First-principles data

We ran GW (G0W0 from r2SCAN) on a 2D form of ZnPSeS2 (space group C2/m) (1 layer) and found that its theoretical band gap is 4.0 eV.
When the (11-20) surface of CsYCdBr6 (space group P312) (14.3 Å film) is calculated with optB88-vdW, the E_vac − E_VBM is 7.0 eV.
When Ag2Cr3TaS8 (space group P2/m) is calculated with SOGGA (remark: not the ground state), the maximum local spin moment is 2.836 Bohr magnetons.
We ran WC on the (110) surface of CdSnO2 (space group P21/m) (8.3 Å film) and found that its E_vac − E_VBM is 4.8 eV.
We ran DFT-HSE06 on silicon replacing carbon (site 3 of 3) in TaNbW2C3 (space group R3m) (1 in 12) and found that its substitution energy E_sub is 3.2 eV.
We ran r2SCAN+D3(BJ) on neutral interstitial aluminum in Y4Al4O11 (space group Pm) (38-atom cell) and found that its theoretical largest energy gap near the Fermi level is 1.190 eV and its theoretical occupied-unoccupied gap is 0.661 eV.
When YCu3O4 (space group Pm-3n) is calculated with AM05+U, the D(E) averaged from about 0.4 eV below to about 0.4 eV above E_F is 0.364 states/eV per atom.
We ran DFT-r2SCAN on the (010) surface of Sc7Ge2Te2 (space group Imm2) (6.9 Å film) and found that its D(E) averaged from about 0.2 eV below to about 0.2 eV above E_F is 1.113 states/eV per atom.
When Cs2GeSe4 (space group C2/m) is calculated with DFT-r2SCAN, the a-axis lattice constant is 15.49 angstrom, the cell parameter along the b axis is 7.744 angstrom and the unit-cell parameter c is 10.26 angstrom.
When Sr3Ag8In3 (space group C2/m) is calculated with DFT-r2SCAN, the a-axis lattice constant is 10.93 angstrom, the cell parameter along the b axis is 14.22 angstrom and the unit-cell parameter c is 4.793 angstrom.
We ran DFT-PBEsol on the (110) surface of V4MoMn5 (space group P4/mmm) (6.0 Å film) (remark: doubtful) and found that its D(E) averaged from about 0.2 eV below to about 0.2 eV above E_F is 0.967 states/eV per atom, its spin polarisation near the Fermi level is -22.62 % and its maximum local spin moment is 1.535 Bohr magnetons.
When BaSr3TiCoO8 (space group Amm2) is calculated with PBEsol+DMFT, the theoretical band gap is 0.0 eV.
When arsenic replacing oxygen (site 3 of 3) in WAlO4 (space group C2/m) (1 in 24) is calculated with DFT-PBEsol, the substitution energy E_sub is 9.5 eV.
When Ca4Au2Ge (space group R-3m) is calculated with DFT-PBEsol, the D(E) averaged from about 0.2 eV below to about 0.2 eV above E_F is 0.329 states/eV per atom, the Hill-averaged shear modulus G_H is 23.60 GPa, the aggregate Young's modulus Y (VRH) is 59.86 GPa, the C11 is 74.53 GPa, the C12 is 31.55 GPa and the C13 is 26.52 GPa.
When CoO8Cl2 (space group R-3) is calculated with r2SCAN+rVV10, the a-axis lattice constant is 4.782 angstrom, the unit-cell parameter c is 20.87 angstrom, the mass density is 3.107 g cm⁻³, the average nearest-neighbor distance is 1.499 angstrom and the mean interlayer d-spacing is 6.957 angstrom. Experimentally, CoO8Cl2 (R-3m) has a density of 2.95 g/cm³.
When the neutral hafnium vacancy in K2PbHfSe4 (space group P2/m) (32-atom cell, from the pure elements) is calculated with r2SCAN+rVV10, the E_form is 6.8 eV.